First-principles data

crystal  symmetry  system  functional  result
HfZr3O8  C2/m  -4.5% uniaxial strain along [010], other dimensions held  PBE0@PBE  calculated direct band gap 6.357 eV
In2GaNAs2  Imm2  -  LDA  average DOS within approximately ±0.2 eV of the Fermi level 0.093 states/eV per atom
NaSn2  I4/mmm  -  PBEsol  average DOS within approximately ±0.2 eV of the Fermi level 0.487 states/eV per atom; mean Fermi speed 8.300 10⁵ m/s
rhombohedral Na5CoF8  R-3m  -  PBE+U  maximum local spin moment 3.260 Bohr magnetons